Relaxed structures from a DFT study of Zr on Si's site at the 90° Shockley partial in Si (Fd-3m)

They can include metastable forms and reference structures, such as a clean host or a free molecule. Learned potentials proposed many of the starting structures, and made any amorphous part.

The defect in the dipole's cell (Si575Zr, charge -2, net moment 0.1 μB), relaxed in r2SCAN:
576
Lattice="18.8602 -18.9094 0.0129 21.0645 18.9094 -0.0214 0 0 15.3992" pbc="T T T"
Si 19.638 -16.157 0.014
Si 21.825 -15.349 0.017
Si 15.037 -13.064 0.008
Si 21.734 -12.991 0.012
Si 17.261 -12.239 0.012
Si 23.919 -12.156 0.012
Si 10.541 -9.895 0.009
Si 17.244 -9.869 0.011
Si 23.898 -9.813 0.01
Si 19.471 -9.068 0.011
Si 19.51 -6.706 0.013
Si 26.134 -6.686 0.006
Si 8.264 -5.888 0.007
Si 15.064 -5.914 0.006
Si 21.737 -5.904 0.013
Si 28.347 -5.924 0.026
Si 15.171 -3.546 0.007
Si 21.846 -3.546 0.015
Si 3.685 -2.756 0.015
Si 17.441 -2.765 0.009
Si 24.077 -2.746 0.014
Si 17.745 -0.416 0.017
Si 24.326 -0.394 0.011
Si 1.088 0.391 0.02
Si 19.978 0.399 0.003
Si 33.972 2.563 0.03
Si 20.258 2.748 0.011
Si 26.944 2.728 0.015
Si 7.344 2.795 0.001
Si 13.749 2.891 0.019
Si 15.959 3.601 0.009
Si 22.501 3.551 0.014
Si 29.322 5.835 0.026
Si 16.018 5.938 0.008
Si 22.614 5.908 0.008
Si 31.578 6.604 0.002
Si 18.226 6.718 0.003
Si 24.853 6.69 0.012
Si 18.244 9.067 -0.001
Si 24.89 9.054 0.003
Si 13.855 9.839 0.017
Si 27.126 9.833 0.01
Si 20.455 9.853 -0.004
Si 13.837 12.173 0.037
Si 20.421 12.207 -0.011
Si 27.106 12.207 -0.003
Si 22.631 12.997 -0.009
Si 22.541 15.355 -0.014
Si 18.097 16.109 -0.017
Si 28.418 -3.584 0.054
Si 30.625 -2.851 0.109
Si 3.355 -0.396 0.075
Si 7.638 0.43 0.069
Si 29.25 3.449 0.066
Si 13.357 0.607 0.266
Si 31.143 -0.584 0.487
Si 11.143 0.616 1.258
Si 33.337 -0.597 1.705
Si 11.727 -3.436 1.805
Si 10.582 2.869 1.76
Si 16.308 -16.17 1.927
Si 18.51 -15.358 1.936
Si 18.412 -13.002 1.934
Si 25.023 -12.954 1.923
Si 13.88 -12.287 1.931
Si 20.62 -12.203 1.935
Si 13.884 -9.89 1.925
Si 20.59 -9.847 1.933
Si 27.187 -9.81 1.908
Si 9.428 -9.056 1.938
Si 16.122 -9.081 1.937
Si 29.407 -9.088 1.926
Si 22.799 -9.04 1.936
Si 29.408 -6.768 1.934
Si 16.162 -6.704 1.941
Si 22.83 -6.689 1.937
Si 9.438 -6.65 1.926
Si 18.406 -5.917 1.94
Si 25.046 -5.902 1.93
Si 11.688 -5.838 1.867
Si 18.515 -3.554 1.946
Si 4.841 -3.532 1.944
Si 25.136 -3.55 1.937
Si 33.763 -2.89 1.908
Si 20.762 -2.752 1.941
Si 14.062 -2.711 1.911
Si 21.004 -0.397 1.949
Si 27.58 -0.416 1.917
Si 23.246 0.41 1.93
Si 37.732 0.39 1.908
Si 16.972 2.748 1.939
Si 4.077 2.762 1.932
Si 23.588 2.755 1.943
Si 32.703 3.347 1.917
Si 19.194 3.548 1.939
Si 6.228 3.611 1.905
Si 12.716 3.731 1.923
Si 32.705 5.765 1.917
Si 19.297 5.904 1.929
Si 25.965 5.893 1.94
Si 12.737 6.041 1.929
Si 14.953 6.74 1.932
Si 21.519 6.702 1.932
Si 8.341 6.775 1.863
Si 28.258 9.035 1.938
Si 14.956 9.069 1.935
Si 21.555 9.061 1.924
Si 17.149 9.871 1.917
Si 23.779 9.853 1.926
Si 17.108 12.221 1.899
Si 23.758 12.216 1.919
Si 19.312 12.986 1.917
Si 25.982 13.012 1.922
Si 19.215 15.331 1.904
Si 21.4 16.141 1.909
Si 21.1 18.5 1.922
Si 31.601 -6 1.999
Si 27.352 -2.776 1.959
Si 7.067 -2.706 1.954
Si 14.539 -0.382 2.011
Si 4.488 0.415 1.996
Si 16.756 0.394 1.967
Si 30.354 2.629 2.007
Si 25.866 3.526 1.955
Si 28.227 6.642 1.964
Si 31.588 -3.675 2.052
Si 6.801 -0.338 2.104
Si 29.815 0.311 2.214
Si 11.245 -0.346 3.466
Si 34.304 0.329 3.67
Si 9.47 3.687 3.696
Si 26.087 -9.062 3.841
Si 12.773 -9.048 3.843
Si 12.794 -6.648 3.823
Si 10.669 -2.655 3.754
Si 36.601 -0.424 3.78
Si 1.119 0.404 3.842
Si 26.513 0.375 3.822
Si 33.983 2.683 3.817
Si 13.69 2.781 3.83
Si 36.203 3.517 3.826
Si 9.449 6.013 3.766
Si 31.6 6.62 3.847
Si 18.207 6.695 3.85
Si 18.235 9.048 3.838
Si 20.446 9.839 3.849
Si 20.417 12.193 3.841
Si 27.148 12.258 3.844
Si 22.623 12.988 3.841
Si 22.527 15.343 3.833
Si 18.117 16.137 3.828
Si 19.643 -16.15 3.863
Si 21.829 -15.344 3.867
Si 15.058 -13.027 3.853
Si 21.729 -12.993 3.861
Si 17.281 -12.224 3.858
Si 23.922 -12.191 3.858
Si 10.544 -9.885 3.858
Si 17.257 -9.86 3.858
Si 23.887 -9.847 3.857
Si 19.481 -9.065 3.859
Si 19.517 -6.705 3.861
Si 26.092 -6.734 3.854
Si 28.308 -6.031 3.853
Si 15.053 -5.883 3.865
Si 21.741 -5.902 3.861
Si 8.327 -5.81 3.861
Si 28.331 -3.723 3.863
Si 34.822 -3.613 3.861
Si 15.13 -3.506 3.874
Si 21.845 -3.547 3.862
Si 8.32 -3.393 3.853
Si 3.663 -2.764 3.859
Si 17.42 -2.751 3.874
Si 24.071 -2.752 3.86
Si 3.349 -0.403 3.867
Si 17.715 -0.401 3.939
Si 24.291 -0.397 3.852
Si 13.443 0.42 3.905
Si 19.971 0.401 3.905
Si 26.971 2.706 3.886
Si 20.261 2.752 3.869
Si 7.297 2.895 3.858
Si 15.908 3.547 3.859
Si 22.504 3.554 3.867
Si 29.346 5.818 3.904
Si 15.996 5.899 3.854
Si 22.619 5.914 3.858
Si 24.86 6.703 3.859
Si 11.644 6.776 3.852
Si 11.64 9.096 3.858
Si 24.905 9.074 3.851
Si 13.86 9.817 3.867
Si 27.146 9.869 3.854
Si 13.846 12.14 3.887
Si 16.026 12.958 3.852
Si 30.475 -2.878 3.986
Si 29.309 3.419 3.958
Si 7.712 0.604 4.122
Si 29.922 -0.622 4.443
Si 9.916 0.607 5.125
Si 27.729 -0.599 5.547
Si 10.448 2.854 5.629
Si 11.718 -3.445 5.74
Si 33.457 -0.429 5.668
Si 37.727 0.389 5.696
Si 8.354 6.754 5.716
Si 21.126 18.509 5.74
Si 16.297 -16.166 5.779
Si 18.504 -15.363 5.789
Si 18.409 -13.004 5.788
Si 25.02 -12.94 5.798
Si 13.935 -12.221 5.779
Si 20.617 -12.209 5.789
Si 20.584 -9.853 5.788
Si 13.912 -9.845 5.769
Si 27.193 -9.821 5.763
Si 9.429 -9.056 5.786
Si 16.146 -9.059 5.782
Si 22.792 -9.054 5.783
Si 29.4 -9.058 5.793
Si 9.438 -6.655 5.784
Si 16.18 -6.692 5.781
Si 22.817 -6.706 5.788
Si 29.4 -6.735 5.8
Si 31.611 -6.005 5.821
Si 18.423 -5.911 5.787
Si 25.029 -5.931 5.782
Si 11.685 -5.844 5.763
Si 18.534 -3.552 5.788
Si 25.097 -3.592 5.788
Si 4.823 -3.546 5.778
Si 27.311 -2.882 5.773
Si 33.717 -2.794 5.765
Si 7.036 -2.71 5.77
Si 14.024 -2.704 5.824
Si 20.781 -2.749 5.792
Si 21.07 -0.4 5.809
Si 4.328 0.409 5.821
Si 23.308 0.408 5.803
Si 16.955 2.746 5.791
Si 4.077 2.773 5.782
Si 23.596 2.758 5.791
Si 19.183 3.548 5.788
Si 25.865 3.535 5.79
Si 32.855 3.498 5.773
Si 6.234 3.633 5.801
Si 12.662 3.584 5.758
Si 12.703 5.931 5.765
Si 19.289 5.909 5.782
Si 25.966 5.9 5.784
Si 32.778 5.869 5.768
Si 14.92 6.687 5.779
Si 21.516 6.697 5.781
Si 28.222 6.669 5.797
Si 14.943 9.024 5.784
Si 21.551 9.055 5.775
Si 28.256 9.052 5.78
Si 17.148 9.815 5.771
Si 23.775 9.846 5.775
Si 17.128 12.154 5.761
Si 23.75 12.208 5.767
Si 19.313 12.984 5.763
Si 25.973 13.001 5.767
Si 19.228 15.34 5.753
Si 21.414 16.145 5.759
Si 31.589 -3.684 5.858
Si 6.537 -0.374 5.883
Si 16.593 0.403 5.864
Si 30.628 2.675 5.856
Si 14.272 -0.341 5.955
Si 31.266 0.368 6.051
Si 9.823 -0.374 7.311
Si 34.545 0.366 7.546
Si 10.417 -2.685 7.597
Si 36.747 -0.42 7.644
Si 26.806 0.338 7.586
Si 9.466 3.68 7.589
Si 9.44 6.004 7.644
Si 19.635 -16.154 7.718
Si 21.824 -15.349 7.72
Si 15.065 -13.012 7.711
Si 21.733 -12.991 7.716
Si 17.286 -12.212 7.716
Si 23.919 -12.157 7.715
Si 10.548 -9.878 7.714
Si 17.259 -9.847 7.714
Si 23.897 -9.813 7.713
Si 12.783 -9.067 7.698
Si 19.484 -9.055 7.715
Si 26.105 -9.028 7.69
Si 12.817 -6.681 7.677
Si 19.521 -6.694 7.717
Si 26.13 -6.687 7.706
Si 8.265 -5.888 7.709
Si 15.071 -5.907 7.709
Si 21.749 -5.896 7.717
Si 28.345 -5.923 7.725
Si 28.399 -3.578 7.73
Si 34.827 -3.64 7.663
Si 8.194 -3.513 7.698
Si 15.175 -3.54 7.711
Si 21.86 -3.536 7.72
Si 3.684 -2.755 7.718
Si 17.447 -2.76 7.715
Si 24.097 -2.741 7.715
Si 17.758 -0.412 7.728
Si 24.477 -0.401 7.667
Si 1.093 0.395 7.729
Si 19.999 0.399 7.721
Si 27.02 2.702 7.672
Si 34.01 2.687 7.702
Si 7.341 2.794 7.702
Si 20.26 2.75 7.713
Si 13.746 2.892 7.721
Si 29.326 3.441 7.714
Si 22.504 3.548 7.713
Si 36.218 3.532 7.7
Si 15.955 3.603 7.712
Si 29.355 5.834 7.704
Si 16.015 5.939 7.711
Si 22.614 5.907 7.707
Si 31.606 6.63 7.694
Si 11.644 6.749 7.686
Si 18.222 6.721 7.71
Si 24.854 6.689 7.706
Si 11.641 9.075 7.695
Si 18.242 9.071 7.712
Si 24.89 9.054 7.701
Si 13.858 9.809 7.708
Si 27.125 9.838 7.704
Si 20.453 9.854 7.699
Si 13.844 12.133 7.722
Si 20.421 12.207 7.694
Si 27.105 12.211 7.695
Si 16.032 12.938 7.675
Si 22.63 13 7.694
Si 22.538 15.357 7.691
Si 18.12 16.126 7.672
Si 30.62 -2.869 7.818
Si 3.358 -0.395 7.781
Si 7.638 0.429 7.771
Si 13.353 0.608 7.969
Si 31.176 -0.61 8.201
Si 11.14 0.616 8.96
Si 33.362 -0.626 9.263
Si 11.727 -3.436 9.508
Si 10.58 2.869 9.462
Si 16.305 -16.173 9.643
Si 18.507 -15.359 9.645
Si 18.411 -13.002 9.641
Si 25.024 -12.952 9.626
Si 13.886 -12.281 9.637
Si 20.62 -12.201 9.64
Si 13.888 -9.886 9.631
Si 20.595 -9.844 9.638
Si 27.187 -9.806 9.613
Si 9.43 -9.055 9.641
Si 16.126 -9.077 9.642
Si 29.401 -9.073 9.634
Si 22.804 -9.034 9.64
Si 16.168 -6.7 9.645
Si 22.841 -6.682 9.641
Si 29.403 -6.749 9.644
Si 9.439 -6.649 9.63
Si 18.414 -5.912 9.644
Si 25.059 -5.89 9.636
Si 11.689 -5.837 9.571
Si 4.84 -3.532 9.646
Si 25.16 -3.537 9.641
Si 33.783 -2.906 9.606
Si 14.061 -2.711 9.613
Si 20.781 -2.747 9.646
Si 21.083 -0.397 9.642
Si 27.685 -0.416 9.634
Si 23.371 0.394 9.611
Si 37.703 0.384 9.612
Si 23.615 2.747 9.625
Si 4.077 2.763 9.634
Si 16.971 2.751 9.641
Si 32.718 3.351 9.63
Si 19.194 3.55 9.639
Si 25.894 3.504 9.61
Si 6.228 3.613 9.607
Si 12.715 3.732 9.625
Si 32.715 5.769 9.616
Si 19.296 5.905 9.632
Si 25.977 5.878 9.619
Si 12.736 6.042 9.633
Si 28.232 6.648 9.634
Si 14.952 6.742 9.636
Si 21.519 6.702 9.63
Si 8.341 6.778 9.566
Si 28.259 9.039 9.625
Si 14.955 9.07 9.642
Si 21.554 9.061 9.626
Si 17.146 9.876 9.637
Si 23.779 9.852 9.624
Si 17.103 12.228 9.644
Si 23.757 12.216 9.621
Si 19.308 12.992 9.618
Si 25.982 13.011 9.622
Si 19.207 15.338 9.613
Si 21.394 16.144 9.613
Si 21.082 18.501 9.62
Si 31.619 -6.053 9.679
Si 31.629 -3.748 9.717
Si 18.528 -3.548 9.65
Si 27.382 -2.762 9.661
Si 7.065 -2.707 9.656
Si 14.537 -0.381 9.712
Si 4.488 0.416 9.7
Si 16.753 0.396 9.668
Si 30.375 2.654 9.687
Si 6.801 -0.338 9.807
Si 29.907 0.335 9.875
Si 11.243 -0.346 11.165
Si 34.164 0.14 11.36
Si 9.471 3.69 11.397
Si 12.769 -9.056 11.547
Si 26.102 -9.033 11.546
Si 12.793 -6.653 11.526
Si 10.667 -2.654 11.454
Si 36.534 -0.435 11.47
Si 1.106 0.401 11.54
Si 33.939 2.545 11.507
Si 13.691 2.781 11.53
Si 36.157 3.449 11.546
Si 22.625 5.909 11.549
Si 9.452 6.016 11.466
Si 31.587 6.603 11.542
Si 24.868 6.693 11.544
Si 18.233 9.05 11.55
Si 24.907 9.066 11.543
Si 20.444 9.843 11.549
Si 27.147 9.863 11.548
Si 20.412 12.197 11.543
Si 27.148 12.254 11.543
Si 22.62 12.988 11.542
Si 22.522 15.343 11.536
Si 18.093 16.138 11.531
Si 19.645 -16.151 11.566
Si 21.831 -15.339 11.569
Si 15.029 -13.081 11.557
Si 21.735 -12.986 11.564
Si 17.256 -12.25 11.563
Si 23.928 -12.178 11.56
Si 10.545 -9.896 11.564
Si 17.247 -9.879 11.561
Si 23.901 -9.83 11.56
Si 19.474 -9.072 11.562
Si 19.521 -6.709 11.563
Si 26.126 -6.695 11.561
Si 15.05 -5.886 11.566
Si 21.748 -5.898 11.564
Si 28.338 -5.946 11.569
Si 8.326 -5.81 11.562
Si 28.409 -3.614 11.575
Si 15.131 -3.508 11.574
Si 21.868 -3.541 11.567
Si 8.318 -3.393 11.553
Si 30.604 -2.883 11.638
Si 3.659 -2.765 11.56
Si 17.421 -2.751 11.572
Si 24.104 -2.739 11.569
Si 3.34 -0.404 11.566
Si 17.727 -0.402 11.626
Si 24.391 -0.391 11.576
Si 13.439 0.421 11.603
Si 19.992 0.397 11.579
Si 26.65 0.39 11.572
Si 20.272 2.749 11.56
Si 26.961 2.735 11.572
Si 7.299 2.896 11.558
Si 22.517 3.547 11.55
Si 29.262 3.469 11.603
Si 15.907 3.552 11.56
Si 29.327 5.847 11.582
Si 15.995 5.905 11.559
Si 18.208 6.697 11.554
Si 11.645 6.784 11.554
Si 11.642 9.107 11.56
Si 13.862 9.828 11.574
Si 13.85 12.151 11.601
Si 16.002 13.038 11.576
Si 34.756 -3.507 11.657
Si 30.961 -0.584 11.743
Si 7.713 0.606 11.823
Si 9.917 0.609 12.825
Si 10.451 2.855 13.328
Si 11.717 -3.446 13.439
Si 37.688 0.361 13.384
Si 8.359 6.764 13.415
Si 21.102 18.504 13.434
Si 16.291 -16.197 13.479
Si 18.495 -15.372 13.488
Si 18.402 -13.014 13.488
Si 25.026 -12.935 13.497
Si 13.883 -12.298 13.48
Si 20.613 -12.209 13.488
Si 13.882 -9.898 13.469
Si 20.588 -9.85 13.487
Si 27.203 -9.809 13.462
Si 9.425 -9.061 13.486
Si 16.121 -9.092 13.481
Si 22.799 -9.04 13.483
Si 29.407 -9.031 13.491
Si 9.437 -6.658 13.483
Si 16.166 -6.715 13.479
Si 22.836 -6.687 13.488
Si 29.422 -6.702 13.5
Si 31.629 -5.951 13.529
Si 18.411 -5.924 13.484
Si 25.054 -5.893 13.485
Si 11.682 -5.845 13.462
Si 18.528 -3.563 13.484
Si 4.824 -3.549 13.476
Si 25.157 -3.542 13.496
Si 20.776 -2.754 13.485
Si 27.392 -2.797 13.51
Si 7.035 -2.71 13.468
Si 14.022 -2.705 13.521
Si 33.664 -2.388 13.489
Si 27.692 -0.459 13.517
Si 21.061 -0.403 13.492
Si 4.327 0.409 13.517
Si 16.595 0.402 13.55
Si 23.292 0.411 13.48
Zr 32.662 0.5 13.501
Si 30.349 2.606 13.541
Si 16.96 2.745 13.487
Si 4.081 2.775 13.481
Si 23.587 2.759 13.487
Si 32.743 3.338 13.48
Si 19.19 3.543 13.481
Si 25.85 3.544 13.489
Si 6.237 3.637 13.5
Si 12.664 3.586 13.456
Si 32.704 5.768 13.471
Si 12.706 5.933 13.462
Si 19.295 5.903 13.478
Si 25.958 5.905 13.482
Si 14.919 6.698 13.483
Si 21.521 6.694 13.475
Si 28.213 6.669 13.499
Si 14.939 9.038 13.494
Si 21.554 9.053 13.471
Si 28.251 9.05 13.481
Si 17.14 9.838 13.472
Si 23.779 9.84 13.47
Si 17.107 12.184 13.464
Si 23.752 12.204 13.464
Si 19.303 12.99 13.464
Si 25.974 12.996 13.466
Si 19.213 15.343 13.455
Si 21.403 16.143 13.46
Si 31.686 -3.62 13.563
Si 6.535 -0.373 13.58
Si 14.274 -0.342 13.649
Si 29.945 0.255 13.763
Si 9.824 -0.373 15.01
Si 34.752 -3.543 15.292
Si 10.417 -2.685 15.295
Si 34.533 0.209 15.316
Si 9.469 3.682 15.287
Si 9.444 6.007 15.341
Si 12.774 -9.08 15.393
Si 26.106 -9.027 15.386
Si 12.812 -6.691 15.372
Si 8.194 -3.512 15.396
Si 36.762 -0.444 15.36
Si 26.573 0.386 15.386
Si 36.176 3.47 15.379
Si 11.648 6.753 15.38
Si 11.647 9.079 15.385
Si 16.01 13.014 15.362
